Simulation summary

Within r2SCAN+SOC, the neutral Si self-interstitial (Si<sub>i</sub>) in Y<sub>3</sub>NiIn<sub>3</sub>Si<sub>2</sub> (space group P31m, no. 157) (supercell of 27 atoms) is found to have a DOS within ~0.4 eV of E<sub>F</sub> of 0.440 states/eV per atom.

Within optPBE-vdW, a (001)-oriented surface of Ca<sub>2</sub>RuSi<sub>2</sub> (space group C2/m, no. 12) (8.8 Å thick) is found to have a WF of 3.20 eV.

Within B3LYP, a neutral Mo vacancy (next to 3 S and 3 Se) in Mo2SSe2Te (space group P3m1) (24-atom cell) (remark: doubtful: the moment doesn't fit the electron count, so bands are partly filled on this k-mesh) is found to have a calculated HOMO-LUMO gap of 0.000 eV, a total spin magnetic moment of the cell of 1.5 μ_B and a largest local spin magnetic moment μ<sub>spin</sub> of 0.341 μ_B.

YCu<sub>4</sub>As<sub>2</sub> (space group P4<sub>2</sub>/mnm, no. 136) was studied in DFT-r2SCAN, where its volume per atom equals 15.3 A^3/atom.

Within r2SCAN+SOC, a (010)-oriented surface of Au<sub>4</sub>Al (space group Cmmm, no. 65) (4.9 Å thick) (remark: doubtful) is found to have a WF of 4.80 eV.

NiAgCu<sub>2</sub> (space group R-3m, no. 166) was studied in EAM (force field), where its lowest zone-centre optic mode frequency (negative when imaginary) equals 52.41 cm^-1.

Within DFT-PBEsol, a neutral W-on-Mo antisite in Ta3W2Mo3 (space group R-3m) (32-atom cell) is found to have a DOS within ~0.4 eV of E<sub>F</sub> of 0.540 states/eV per atom.

Within DFT-r2SCAN, a (11-20)-oriented surface of ZrNiSi (space group P6<sub>3</sub>mc, no. 186) (6.0 Å thick) (remark: doubtful: the cells may differ in a second way, such as a distortion that only some of them made, so their differences needn't come from the stated change) is found to have a WF of 4.31 eV.

Ni-site Cu (Cu<sub>Ni</sub>) (13-fold site) in Ni<sub>6</sub>Ge<sub>2</sub>Si (space group P-62m, no. 189) (substitution level 1/18) was studied in HSEsol, where its DOS within ~0.4 eV of E<sub>F</sub> equals 0.189 states/eV per atom.

Within PBEsol+DMFT, Ga-site Pb (Pb<sub>Ga</sub>) in Mn<sub>2</sub>Fe<sub>4</sub>Ga<sub>2</sub>C (space group P4/mmm, no. 123) (x_Pb = 12.5%) is found to have a largest paramagnetic-state d-shell local moment at long times of 2.343 μ_B and a largest instantaneous d-electron local moment of 2.875 μ_B.

Within DFT-PBEsol, YAgAl4Ge2 (space group R-3m) is found to have an elastic stiffness constant C<sub>33</sub> of 147.5 GPa, an elastic stiffness constant C<sub>44</sub> of 46.96 GPa, a ν<sub>H</sub> of 0.272, a longitudinal wave speed c<sub>L</sub> in a polycrystal of 5.506 km/s, a S-wave velocity of the polycrystalline material of 3.084 km/s and a Debye temperature Θ<sub>D</sub> from the average sound velocity of 379.3 K.

A (100)-oriented surface of Li<sub>2</sub>SrGeS<sub>4</sub> (space group I-42m, no. 121) (9.8 Å thick) was studied in DFT-HSE06, where its E<sub>vac</sub> − E<sub>VBM</sub> equals 7.21 eV.

Within optPBE-vdW, Au-site Hg (Hg<sub>Au</sub>) in Ba<sub>2</sub>Pd<sub>4</sub>AuGe<sub>3</sub> (space group P-4m2, no. 115) (substitution level 1/4) is found to have a DOS within ~0.4 eV of E<sub>F</sub> of 0.524 states/eV per atom.

Within EAM (force field), L12 Co<sub>3</sub>Pd is found to have a bulk elastic modulus of 174 GPa.

The (100) surface of Ag2CuSnTe4 (space group I-42m) (15.3 Å film) was studied in DFT-HSE06, where its calculated VBM–CBM gap equals 0.00 eV.

Within DFT-HSE06, a (100)-oriented surface of Sc<sub>2</sub>ZrAl<sub>5</sub> (space group I4/mmm, no. 139) (10.2 Å thick) is found to have a DOS within ~0.2 eV of E<sub>F</sub> of 0.301 states/eV per atom.

Within DFT (LDA), a neutral missing C atom (V<sub>C</sub>) in Y<sub>5</sub>C (space group R-3m, no. 166) (supercell of 24 atoms, under yttrium-rich conditions) (remark: doubtful: it includes the strain energy of another functional's geometry) is found to have a formation enthalpy of 0.66 eV.

Ba-site La (La<sub>Ba</sub>) (10-fold site) in Ba<sub>3</sub>VO<sub>5</sub> (space group I4/mcm, no. 140) (substitution level 1/12) was studied in r2SCAN+D3(BJ), where its energy of substitution equals 0.33 eV.

Within HISS, AgGaOS (space group P2<sub>1</sub>/c, no. 14) is found to have a calculated minimum direct band gap of 2.381 eV.

Within DFT (LDA), the (110) surface of TiIrCoAl (space group P4mm) (10.6 Å film) is found to have a WF of 4.51 eV.

Within DFT (LDA), a neutral missing Ni atom (V<sub>Ni</sub>) (5-fold site) in Ca<sub>2</sub>Ni<sub>3</sub>GaGe<sub>4</sub> (space group P-4m2, no. 115) (relative to the pure elements, supercell of 30 atoms) (remark: doubtful: it includes the strain energy of another functional's geometry) is found to have a formation enthalpy of 1.08 eV.

Within DFT-HSE06, a (010)-oriented surface of Ba<sub>2</sub>PdPH (space group P2<sub>1</sub>/m, no. 11) (6.6 Å thick) is found to have a calculated minimum direct band gap of 1.408 eV.

Within DFT-r2SCAN, Al-site Tl (Tl<sub>Al</sub>) in AuAl (space group Pnma, no. 62) (x_Tl = 25%) is found to have a DOS within ~0.4 eV of E<sub>F</sub> of 0.250 states/eV per atom.

Ca<sub>4</sub>Ta<sub>4</sub>SO<sub>13</sub> (space group Pmm2, no. 25) (intermediate pair) was studied in r2SCAN+rVV10 (remark: doubtful: it includes the strain energy of another functional's geometry), where its binding energy E<sub>b</sub> of the defect pair (negative for attraction) equals -2.274 eV.

Si-site Bi (Bi<sub>Si</sub>) in wurtzite-stannite Cu<sub>2</sub>ZnSiSe<sub>4</sub> (substitution level 1/4) was studied in AK13, where its total spin magnetic moment of the cell equals 0.928 μ_B and its largest local spin magnetic moment μ<sub>spin</sub> equals 0.112 μ_B.

A (110)-oriented surface of BaCa<sub>2</sub>Mg (space group P4/mmm, no. 123) (11.1 Å thick) was studied in PBEsol+D3, where its DOS within ~0.2 eV of E<sub>F</sub> equals 1.436 states/eV per atom.

Within DFT-HSE06, ordered ScPt<sub>2</sub>Si<sub>0.5</sub>Ge<sub>0.5</sub> (space group Amm2, no. 38) is found to have a DOS within ~0.4 eV of E<sub>F</sub> of 0.203 states/eV per atom, an arithmetic mean of the Voigt and Reuss shear moduli of 76.26 GPa, a Hill Young's modulus E<sub>H</sub> of 200.8 GPa, a highest Γ-point phonon frequency of the simulation cell of 383.4 cm^-1, an energy of mixing ΔE<sub>mix</sub> (reference states: ScPt<sub>2</sub>Si and ScPt<sub>2</sub>Ge, both in space group Cmcm) of 3.701 meV atom⁻¹ and a ν<sub>H</sub> of 0.317.

Within DFT-PBEsol, a (0001)-oriented surface of hcp Sn (16.0 Å thick) is found to have a DOS within ~0.2 eV of E<sub>F</sub> of 0.610 states/eV per atom.

Within PET-OMat-S (machine-learned potential), Ca<sub>3</sub>PdNi (space group P2<sub>1</sub>/m, no. 11) (remark: without LO-TO splitting) is found to have a highest-frequency Γ mode without LO–TO splitting of 279 cm^-1.

C-site N (N<sub>C</sub>) in Nb<sub>4</sub>AuSiC<sub>2</sub> (space group P-6m2, no. 187) (substitution level 1/8) was studied in vdW-DF2 (remark: doubtful: it includes the strain energy of another functional's geometry), where its energy of substitution equals -0.83 eV.

Within HSE06+D3(BJ), a two-dimensional (2D) nanosheet of HfSTe (space group P3m1, no. 156) (3-layer) is found to have a CBM depth below vacuum of 4.55 eV.

A (100)-oriented surface of CaTi<sub>2</sub>N<sub>3</sub> (space group Immm, no. 71) (9.9 Å thick) was studied in DFT-r2SCAN, where its WF equals 2.51 eV.